Computed values

compound & space group & theory & volume [Å³ per atom] \\
\hline
MgHF & I41md & GGA-PBEsol & 10.6 \\